niobium selenide (NbSe₂) (No. 194), -1% biaxial strain parallel to (0001) by r2SCAN+D3(BJ) -> lattice strain Δd/d0 of the (0001) planes 0.502 %
In₃Ga₂AsSb₄ (No. 160), +1% biaxial strain parallel to (0001) by r2SCAN -> lattice strain Δd/d0 of the (0001) planes -0.522 %
KNaBeGeCl₆ (No. 146), +2% biaxial strain parallel to (0001) by HSE06 -> lattice strain Δd/d0 of the (0001) planes -2.805 %
Zr₂Pt₂Se₅Te₃ (No. 156), +2.4% biaxial strain parallel to (0001) by r2SCAN+D3(BJ) -> lattice strain Δd/d0 of the (0001) planes -2.292 %